Relaxed structures from a DFT study of the etch step (*Si)(*SiF)SiF2 + HCl(g) → (*Si)SiClF2 + *SiHF (HCl breaking the Si-Si chain bond; once the site has reacted with 1 F2) on Si(110), with one F on each top Si atom

They can include metastable forms, forms that only their symmetry keeps from distorting, and reference structures, such as a clean host or a free molecule. Many lattices were held, and may come from another functional. Learned potentials proposed many of the starting structures, and made any amorphous part.

A slab (1 Cl, 14 F, 13 H and 60 Si atoms), relaxed in r2SCAN+rVV10 with the first 24 atoms held:
88
Lattice="11.531 0 0 0 10.8715 0 0 0 25" pbc="T T F"
H 0 0.874 6
H 3.844 0.874 6
H 7.687 0.874 6
H 1.922 3.203 6
H 5.766 3.203 6
H 9.609 3.203 6
H 0 6.309 6
H 3.844 6.309 6
H 7.687 6.309 6
H 1.922 8.639 6
H 5.766 8.639 6
H 9.609 8.639 6
Si 0 0 7.214
Si 3.844 0 7.214
Si 7.687 0 7.214
Si 1.922 4.077 7.214
Si 5.766 4.077 7.214
Si 9.609 4.077 7.214
Si 0 5.436 7.214
Si 3.844 5.436 7.214
Si 7.687 5.436 7.214
Si 1.922 9.513 7.214
Si 5.766 9.513 7.214
Si 9.609 9.513 7.214
Si 0.008 1.365 9.116
Si 3.843 1.354 9.14
Si 7.688 1.355 9.126
Si 1.928 2.721 9.125
Si 5.769 2.714 9.125
Si 9.608 2.711 9.125
Si 3.846 6.804 9.117
Si 7.686 6.798 9.128
Si 11.526 6.792 9.125
Si 1.915 8.147 9.116
Si 5.767 8.158 9.125
Si 9.611 8.16 9.142
Si 0.015 0.019 11.034
Si 1.933 4.089 11.035
Si 5.762 4.077 11.039
Si 9.601 4.079 11.035
Si 3.852 5.433 11.019
Si 7.692 5.438 11.046
Si 11.521 5.422 11.037
Si 1.914 9.491 11.034
Si 5.762 9.519 11.041
Si 7.692 10.868 11.043
Si 9.631 9.54 11.058
Si 3.825 10.847 11.057
Si 0.009 1.434 12.913
Si 5.718 2.665 12.909
Si 7.729 6.866 12.91
Si 1.922 8.076 12.914
Si 3.811 1.283 13.012
Si 7.672 1.36 12.953
Si 1.955 2.743 12.955
Si 9.575 2.751 12.968
Si 3.882 6.748 12.954
Si 11.507 6.77 12.955
Si 5.771 8.161 12.955
Si 9.649 8.229 13.011
Si 0.065 0.076 14.797
Si 1.86 9.434 14.799
Si 7.669 0.017 14.883
Si 1.933 4.099 14.885
Si 9.582 4.08 14.919
Si 0.001 5.409 14.882
Si 3.878 5.434 14.915
Si 5.786 9.502 14.889
Si 9.667 9.671 14.932
Si 3.786 10.714 14.939
Si 5.392 3.626 15.025
Si 8.071 5.889 15.01
F 4.555 2.504 15.788
F 6.803 3.525 15.769
F 6.68 5.967 15.802
F 8.921 6.95 15.844
F 0.153 0.991 16.112
F 3.866 6.509 16.109
F 1.762 8.525 16.118
F 7.597 0.94 16.194
F 9.577 3.112 16.192
F 1.884 3.16 16.183
F 0.05 6.332 16.192
F 5.875 8.574 16.199
F 3.589 0.405 16.428
F 9.848 9.094 16.416
H 4.931 5.753 18.137
Cl 4.852 4.477 18.217

A slab (1 Cl, 14 F, 13 H and 60 Si atoms), relaxed in r2SCAN+rVV10 with the first 24 atoms held:
88
Lattice="11.531 0 0 0 10.8715 0 0 0 25" pbc="T T F"
H 0 0.874 6
H 3.844 0.874 6
H 7.687 0.874 6
H 1.922 3.203 6
H 5.766 3.203 6
H 9.609 3.203 6
H 0 6.309 6
H 3.844 6.309 6
H 7.687 6.309 6
H 1.922 8.639 6
H 5.766 8.639 6
H 9.609 8.639 6
Si 0 0 7.214
Si 3.844 0 7.214
Si 7.687 0 7.214
Si 1.922 4.077 7.214
Si 5.766 4.077 7.214
Si 9.609 4.077 7.214
Si 0 5.436 7.214
Si 3.844 5.436 7.214
Si 7.687 5.436 7.214
Si 1.922 9.513 7.214
Si 5.766 9.513 7.214
Si 9.609 9.513 7.214
Si 3.859 1.369 9.127
Si 7.676 1.362 9.134
Si 11.523 1.389 9.096
Si 1.933 2.713 9.111
Si 9.591 2.719 9.12
Si -0.001 6.79 9.116
Si 3.861 6.787 9.12
Si 7.677 6.78 9.137
Si 1.927 8.144 9.111
Si 9.605 8.143 9.123
Si 5.77 8.156 9.126
Si 5.769 2.742 9.194
Si 3.851 0.012 11.041
Si 11.518 0.045 10.996
Si 1.946 4.07 11.018
Si 9.593 4.057 11.047
Si 0 5.383 10.997
Si 3.855 5.431 11.039
Si 5.766 9.523 11.036
Si 9.621 9.541 11.01
Si 1.902 9.579 10.964
Si 7.69 10.868 11.048
Si 7.685 5.422 11.068
Si 5.77 4.055 11.21
Si 3.766 6.905 12.846
Si 1.848 8.197 12.815
Si 0.017 1.405 12.907
Si 1.952 2.723 12.934
Si 11.526 6.782 12.851
Si 7.704 6.858 12.912
Si 9.651 8.161 12.893
Si 3.837 1.286 13.023
Si 7.718 1.257 13.034
Si 9.583 2.71 12.976
Si 5.749 8.179 12.954
Si 5.785 2.613 13.172
H 4.832 4.691 14.323
Si 3.685 5.54 14.705
Si 0.059 0.036 14.787
Si 1.845 4.115 14.819
Si 11.506 5.475 14.781
Si 1.862 9.425 14.78
Si 9.773 9.474 14.826
Si 9.632 4.099 14.874
Si 5.787 9.466 14.937
Si 3.772 10.714 14.918
Si 7.811 10.688 14.939
Si 7.991 5.78 14.969
Si 5.889 2.854 15.573
F 6.534 5.463 15.553
F 5.767 1.299 15.928
F 3.916 6.428 16.008
F 8.518 6.855 16.014
F 1.784 8.429 16.036
F 0.058 0.929 16.116
F 1.779 3.2 16.133
F 7.364 3.154 16.072
F 11.51 6.369 16.112
F 3.407 0.696 16.236
F 9.88 3.222 16.19
F 5.826 8.448 16.178
F 10.065 8.748 16.224
F 8.116 0.615 16.301
Cl 4.625 3.652 16.933

A slab (1 Cl, 14 F, 13 H and 60 Si atoms), relaxed in r2SCAN+rVV10 with the first 24 atoms held:
88
Lattice="11.531 0 0 0 10.8715 0 0 0 25" pbc="T T F"
H 0 0.874 6
H 3.844 0.874 6
H 7.687 0.874 6
H 1.922 3.203 6
H 5.766 3.203 6
H 9.609 3.203 6
H 0 6.309 6
H 3.844 6.309 6
H 7.687 6.309 6
H 1.922 8.639 6
H 5.766 8.639 6
H 9.609 8.639 6
Si 0 0 7.214
Si 3.844 0 7.214
Si 7.687 0 7.214
Si 1.922 4.077 7.214
Si 5.766 4.077 7.214
Si 9.609 4.077 7.214
Si 0 5.436 7.214
Si 3.844 5.436 7.214
Si 7.687 5.436 7.214
Si 1.922 9.513 7.214
Si 5.766 9.513 7.214
Si 9.609 9.513 7.214
Si 0.009 1.366 9.115
Si 3.843 1.354 9.141
Si 7.686 1.355 9.125
Si 1.928 2.721 9.125
Si 5.768 2.715 9.129
Si 9.607 2.709 9.122
Si 3.846 6.801 9.121
Si 7.685 6.8 9.123
Si 11.527 6.792 9.125
Si 1.917 8.148 9.118
Si 5.764 8.158 9.125
Si 9.612 8.159 9.14
Si 0.015 0.022 11.033
Si 1.934 4.085 11.039
Si 5.763 4.074 11.048
Si 9.6 4.077 11.03
Si 3.852 5.43 11.026
Si 7.691 5.435 11.033
Si 11.522 5.419 11.035
Si 1.914 9.495 11.036
Si 5.755 9.517 11.043
Si 7.686 10.865 11.041
Si 9.63 9.546 11.05
Si 3.824 10.855 11.063
Si 0.011 1.436 12.914
Si 5.735 2.674 12.934
Si 11.502 6.772 12.948
Si 7.732 6.873 12.883
Si 1.921 8.074 12.912
Si 3.819 1.287 13.026
Si 7.676 1.352 12.954
Si 1.956 2.746 12.964
Si 9.574 2.746 12.961
Si 3.874 6.738 12.966
Si 5.765 8.152 12.952
Si 9.648 8.232 12.996
Si 0.059 0.072 14.793
Si 1.853 9.43 14.799
Si 7.67 0.006 14.883
Si 1.893 4.111 14.893
Si 9.542 4.075 14.909
Si 3.841 5.441 14.945
Si 11.487 5.415 14.876
Si 5.789 9.487 14.89
Si 9.667 9.658 14.923
Si 3.788 10.698 14.946
Si 8.03 5.884 14.972
Si 5.351 3.629 15.053
F 4.459 2.481 15.724
F 6.603 5.94 15.697
F 6.686 3.513 15.918
F 8.839 6.937 15.853
F 0.139 0.977 16.116
F 3.852 6.533 16.113
F 1.734 8.522 16.116
F 7.596 0.934 16.19
F 9.543 3.112 16.186
F 1.826 3.155 16.185
F 11.525 6.341 16.184
F 5.891 8.56 16.196
F 3.598 0.376 16.446
F 9.867 9.053 16.392
H 3.64 3.103 18.035
Cl 4.157 4.264 18.207

A slab (1 Cl, 14 F, 13 H and 60 Si atoms), relaxed in r2SCAN+rVV10 with the first 24 atoms held:
88
Lattice="11.531 0 0 0 10.8715 0 0 0 25" pbc="T T F"
H 0 0.874 6
H 3.844 0.874 6
H 7.687 0.874 6
H 1.922 3.203 6
H 5.766 3.203 6
H 9.609 3.203 6
H 0 6.309 6
H 3.844 6.309 6
H 7.687 6.309 6
H 1.922 8.639 6
H 5.766 8.639 6
H 9.609 8.639 6
Si 0 0 7.214
Si 3.844 0 7.214
Si 7.687 0 7.214
Si 1.922 4.077 7.214
Si 5.766 4.077 7.214
Si 9.609 4.077 7.214
Si 0 5.436 7.214
Si 3.844 5.436 7.214
Si 7.687 5.436 7.214
Si 1.922 9.513 7.214
Si 5.766 9.513 7.214
Si 9.609 9.513 7.214
Si 0.01 1.366 9.115
Si 3.844 1.354 9.141
Si 7.686 1.355 9.125
Si 1.928 2.721 9.124
Si 5.769 2.715 9.128
Si 9.608 2.709 9.123
Si 3.846 6.802 9.119
Si 7.685 6.801 9.124
Si 11.527 6.792 9.125
Si 1.916 8.149 9.117
Si 5.764 8.158 9.125
Si 9.611 8.16 9.14
Si 0.015 0.023 11.033
Si 1.933 4.087 11.035
Si 5.763 4.074 11.048
Si 9.601 4.078 11.031
Si 3.852 5.431 11.023
Si 7.691 5.435 11.035
Si 11.522 5.422 11.036
Si 1.914 9.495 11.036
Si 5.756 9.516 11.044
Si 7.686 10.865 11.041
Si 9.63 9.546 11.051
Si 3.825 10.854 11.063
Si 0.014 1.438 12.914
Si 5.737 2.673 12.932
Si 11.503 6.775 12.949
Si 7.732 6.869 12.887
Si 1.922 8.078 12.913
Si 3.82 1.287 13.024
Si 7.68 1.352 12.953
Si 1.959 2.749 12.961
Si 9.576 2.748 12.962
Si 3.872 6.739 12.962
Si 5.766 8.15 12.953
Si 9.648 8.232 12.997
Si 0.061 0.074 14.794
Si 1.857 9.433 14.803
Si 7.676 0.006 14.881
Si 1.892 4.113 14.89
Si 9.543 4.075 14.911
Si 3.84 5.445 14.941
Si 11.487 5.417 14.876
Si 5.795 9.487 14.888
Si 9.672 9.656 14.923
Si 3.794 10.698 14.945
Si 5.347 3.631 15.047
Si 8.03 5.883 14.981
F 4.441 2.492 15.716
F 6.608 5.937 15.715
F 6.675 3.508 15.922
F 8.842 6.938 15.857
F 0.134 0.978 16.119
F 3.859 6.545 16.102
F 1.74 8.521 16.118
F 7.601 0.936 16.187
F 1.815 3.15 16.177
F 9.545 3.111 16.188
F 11.524 6.343 16.185
F 5.9 8.564 16.197
F 3.615 0.375 16.446
F 9.877 9.05 16.392
H 3.569 3.113 18.021
Cl 4.077 4.278 18.194

A slab (1 Cl, 14 F, 13 H and 60 Si atoms), relaxed in r2SCAN+rVV10 with the first 24 atoms held:
88
Lattice="11.531 0 0 0 10.8715 0 0 0 25" pbc="T T F"
H 0 0.874 6
H 3.844 0.874 6
H 7.687 0.874 6
H 1.922 3.203 6
H 5.766 3.203 6
H 9.609 3.203 6
H 0 6.309 6
H 3.844 6.309 6
H 7.687 6.309 6
H 1.922 8.639 6
H 5.766 8.639 6
H 9.609 8.639 6
Si 0 0 7.214
Si 3.844 0 7.214
Si 7.687 0 7.214
Si 1.922 4.077 7.214
Si 5.766 4.077 7.214
Si 9.609 4.077 7.214
Si 0 5.436 7.214
Si 3.844 5.436 7.214
Si 7.687 5.436 7.214
Si 1.922 9.513 7.214
Si 5.766 9.513 7.214
Si 9.609 9.513 7.214
Si 0.008 1.366 9.115
Si 3.842 1.354 9.141
Si 7.685 1.355 9.125
Si 1.927 2.721 9.125
Si 5.767 2.715 9.129
Si 9.607 2.709 9.123
Si 3.846 6.8 9.122
Si 7.685 6.8 9.124
Si 11.527 6.791 9.126
Si 1.916 8.148 9.117
Si 5.764 8.158 9.126
Si 9.611 8.159 9.14
Si 0.015 0.022 11.033
Si 1.933 4.086 11.039
Si 5.762 4.074 11.048
Si 9.599 4.077 11.031
Si 3.852 5.43 11.028
Si 7.69 5.436 11.036
Si 11.521 5.42 11.036
Si 1.914 9.494 11.036
Si 5.755 9.518 11.043
Si 7.686 10.865 11.041
Si 9.63 9.545 11.052
Si 3.824 10.854 11.063
Si 0.009 1.436 12.914
Si 5.732 2.673 12.932
Si 11.5 6.771 12.949
Si 7.73 6.872 12.887
Si 1.92 8.073 12.912
Si 3.817 1.287 13.025
Si 7.674 1.352 12.954
Si 1.954 2.746 12.963
Si 9.572 2.747 12.962
Si 3.874 6.738 12.968
Si 5.763 8.153 12.953
Si 9.647 8.233 12.999
Si 0.059 0.073 14.794
Si 1.852 9.43 14.798
Si 7.667 0.006 14.884
Si 1.898 4.109 14.892
Si 9.547 4.076 14.909
Si 3.846 5.44 14.946
Si 11.492 5.413 14.876
Si 5.786 9.489 14.891
Si 9.665 9.661 14.926
Si 3.785 10.7 14.945
Si 8.035 5.887 14.979
Si 5.358 3.629 15.051
F 4.476 2.482 15.737
F 6.616 5.944 15.719
F 6.702 3.514 15.904
F 8.852 6.941 15.851
F 0.144 0.98 16.116
F 3.854 6.524 16.12
F 1.735 8.522 16.115
F 7.589 0.935 16.191
F 9.547 3.112 16.185
F 1.833 3.151 16.182
F 11.53 6.34 16.185
F 5.884 8.56 16.196
F 3.591 0.381 16.444
F 9.864 9.061 16.399
H 3.683 3.06 18.014
Cl 4.152 4.234 18.229

A slab (1 Cl, 14 F, 13 H and 60 Si atoms), relaxed in r2SCAN+rVV10 with the first 24 atoms held:
88
Lattice="11.531 0 0 0 10.8715 0 0 0 25" pbc="T T F"
H 0 0.874 6
H 3.844 0.874 6
H 7.687 0.874 6
H 1.922 3.203 6
H 5.766 3.203 6
H 9.609 3.203 6
H 0 6.309 6
H 3.844 6.309 6
H 7.687 6.309 6
H 1.922 8.639 6
H 5.766 8.639 6
H 9.609 8.639 6
Si 0 0 7.214
Si 3.844 0 7.214
Si 7.687 0 7.214
Si 1.922 4.077 7.214
Si 5.766 4.077 7.214
Si 9.609 4.077 7.214
Si 0 5.436 7.214
Si 3.844 5.436 7.214
Si 7.687 5.436 7.214
Si 1.922 9.513 7.214
Si 5.766 9.513 7.214
Si 9.609 9.513 7.214
Si 0.009 1.366 9.115
Si 3.844 1.354 9.14
Si 7.688 1.355 9.126
Si 1.928 2.721 9.124
Si 5.77 2.714 9.126
Si 9.608 2.711 9.124
Si 3.845 6.803 9.117
Si 7.685 6.799 9.127
Si 11.525 6.792 9.125
Si 1.914 8.147 9.116
Si 5.765 8.158 9.125
Si 9.61 8.16 9.141
Si 0.014 0.021 11.032
Si 1.932 4.088 11.036
Si 5.762 4.075 11.043
Si 9.601 4.079 11.034
Si 3.852 5.432 11.018
Si 7.691 5.436 11.042
Si 11.521 5.423 11.036
Si 1.912 9.494 11.034
Si 5.76 9.518 11.042
Si 7.689 10.867 11.042
Si 9.63 9.542 11.056
Si 3.824 10.85 11.06
Si 0.01 1.435 12.913
Si 5.725 2.665 12.918
Si 7.73 6.865 12.902
Si 1.923 8.08 12.913
Si 3.813 1.285 13.017
Si 7.676 1.356 12.954
Si 1.955 2.746 12.959
Si 9.575 2.751 12.968
Si 3.878 6.747 12.951
Si 11.506 6.775 12.951
Si 5.771 8.156 12.952
Si 9.649 8.231 13.008
Si 0.065 0.077 14.797
Si 1.862 9.437 14.802
Si 7.676 0.011 14.884
Si 1.915 4.108 14.889
Si 9.565 4.081 14.918
Si 3.863 5.439 14.914
Si 11.512 5.416 14.877
Si 5.793 9.495 14.885
Si 9.673 9.663 14.933
Si 3.795 10.707 14.941
Si 5.371 3.625 15.033
Si 8.051 5.888 15.001
F 4.502 2.506 15.767
F 6.757 3.511 15.818
F 6.649 5.951 15.774
F 8.878 6.953 15.85
F 0.147 0.993 16.112
F 3.865 6.527 16.095
F 1.758 8.521 16.117
F 7.599 0.936 16.193
F 9.564 3.114 16.192
F 1.861 3.172 16.189
F 0.015 6.346 16.184
F 5.885 8.568 16.195
F 3.618 0.384 16.439
F 9.867 9.074 16.41
Cl 4.666 4.451 18.207
H 4.834 5.721 18.178

A slab (1 Cl, 14 F, 13 H and 60 Si atoms), relaxed in r2SCAN+rVV10 with the first 24 atoms held:
88
Lattice="11.531 0 0 0 10.8715 0 0 0 25" pbc="T T F"
H 0 0.874 6
H 3.844 0.874 6
H 7.687 0.874 6
H 1.922 3.203 6
H 5.766 3.203 6
H 9.609 3.203 6
H 0 6.309 6
H 3.844 6.309 6
H 7.687 6.309 6
H 1.922 8.639 6
H 5.766 8.639 6
H 9.609 8.639 6
Si 0 0 7.214
Si 3.844 0 7.214
Si 7.687 0 7.214
Si 1.922 4.077 7.214
Si 5.766 4.077 7.214
Si 9.609 4.077 7.214
Si 0 5.436 7.214
Si 3.844 5.436 7.214
Si 7.687 5.436 7.214
Si 1.922 9.513 7.214
Si 5.766 9.513 7.214
Si 9.609 9.513 7.214
Si 3.858 1.368 9.127
Si 7.676 1.36 9.135
Si 11.521 1.389 9.095
Si 1.932 2.712 9.111
Si 9.59 2.72 9.12
Si -0.001 6.789 9.118
Si 3.861 6.787 9.12
Si 7.678 6.781 9.137
Si 1.927 8.144 9.111
Si 9.606 8.144 9.124
Si 5.77 8.155 9.125
Si 5.768 2.74 9.193
Si 3.852 0.01 11.04
Si 11.517 0.046 10.996
Si 1.949 4.069 11.019
Si 9.593 4.056 11.049
Si 0.001 5.38 10.998
Si 3.856 5.431 11.038
Si 5.768 9.522 11.036
Si 9.622 9.538 11.014
Si 1.901 9.58 10.961
Si 7.691 10.867 11.05
Si 7.684 5.421 11.066
Si 5.77 4.054 11.207
Si 3.765 6.904 12.846
Si 1.849 8.198 12.811
Si 0.018 1.409 12.906
Si 1.957 2.722 12.936
Si 11.528 6.781 12.85
Si 7.7 6.851 12.914
Si 9.648 8.156 12.898
Si 3.837 1.28 13.023
Si 7.717 1.253 13.038
Si 9.581 2.709 12.98
Si 5.748 8.178 12.953
Si 5.783 2.611 13.169
H 4.869 4.725 14.347
Si 3.698 5.546 14.71
Si 0.064 0.038 14.783
Si 1.861 4.116 14.82
Si 11.516 5.473 14.778
Si 1.863 9.424 14.776
Si 9.781 9.473 14.829
Si 9.639 4.103 14.875
Si 5.791 9.458 14.939
Si 3.775 10.708 14.921
Si 7.814 10.679 14.943
Si 7.999 5.785 14.976
Si 5.896 2.844 15.566
F 6.559 5.469 15.596
F 5.772 1.289 15.92
F 3.896 6.437 16.017
F 8.538 6.882 15.991
F 1.773 8.424 16.028
F 0.059 0.928 16.114
F 7.377 3.136 16.053
F 1.789 3.204 16.136
F 11.511 6.362 16.113
F 3.41 0.692 16.236
F 9.891 3.231 16.194
F 5.83 8.435 16.175
F 10.086 8.76 16.231
F 8.118 0.598 16.311
Cl 4.639 3.643 16.933

A slab (1 Cl, 14 F, 13 H and 60 Si atoms), relaxed in r2SCAN+rVV10 with the first 24 atoms held:
88
Lattice="11.531 0 0 0 10.8715 0 0 0 25" pbc="T T F"
H 0 0.874 6
H 3.844 0.874 6
H 7.687 0.874 6
H 1.922 3.203 6
H 5.766 3.203 6
H 9.609 3.203 6
H 0 6.31 6
H 3.844 6.31 6
H 7.687 6.31 6
H 1.922 8.639 6
H 5.766 8.639 6
H 9.609 8.639 6
Si 0 0 7.214
Si 3.844 0 7.214
Si 7.687 0 7.214
Si 1.922 4.077 7.214
Si 5.766 4.077 7.214
Si 9.609 4.077 7.214
Si 0 5.436 7.214
Si 3.844 5.436 7.214
Si 7.687 5.436 7.214
Si 1.922 9.513 7.214
Si 5.766 9.513 7.214
Si 9.609 9.513 7.214
Si 0.008 1.392 9.093
Si 3.858 1.365 9.125
Si 7.678 1.368 9.132
Si 1.941 2.717 9.112
Si 9.599 2.721 9.123
Si 3.853 6.783 9.132
Si 7.67 6.781 9.133
Si 11.529 6.785 9.12
Si 1.92 8.141 9.127
Si 9.603 8.141 9.108
Si 5.764 8.151 9.12
Si 5.768 2.743 9.194
Si 7.684 0.008 11.047
Si 0.013 0.051 10.993
Si 1.943 4.058 11.033
Si 9.582 4.074 11.043
Si 0.006 5.382 11.006
Si 1.904 9.534 11.021
Si 5.769 9.523 11.022
Si 9.636 9.578 10.956
Si 3.836 10.852 11.019
Si 3.849 5.423 11.056
Si 7.673 5.433 11.068
Si 5.757 4.048 11.213
Si 9.721 8.192 12.803
Si 11.497 1.431 12.892
Si 0.046 6.779 12.863
Si 3.843 6.842 12.905
Si 7.778 6.935 12.866
Si 1.908 8.176 12.928
Si 5.775 8.185 12.939
Si 3.787 1.228 12.996
Si 7.673 1.265 13.044
Si 1.947 2.709 12.956
Si 9.544 2.723 12.964
Si 5.696 2.577 13.154
F 6.44 5.007 14.668
Si 11.471 0.071 14.764
Si 0.051 5.455 14.784
Si 7.926 5.671 14.807
Si 9.698 9.43 14.756
Si 1.971 4.102 14.851
Si 9.685 4.116 14.854
Si 1.748 9.508 14.867
Si 5.721 9.453 14.928
Si 3.715 10.714 14.93
Si 7.755 10.661 14.933
Si 3.529 5.87 15.01
Si 5.884 2.818 15.543
H 4.76 5.85 15.792
F 2.651 6.973 15.791
F 5.797 1.259 15.899
F 7.385 3.127 15.972
F 9.821 8.438 16.012
F 11.459 0.972 16.089
F 11.529 6.324 16.131
F 5.675 8.402 16.148
F 3.422 0.759 16.221
F 1.845 3.18 16.156
F 9.868 3.279 16.204
F 7.836 6.481 16.166
F 8.123 0.545 16.306
F 1.401 8.93 16.323
Cl 4.74 3.574 17.027
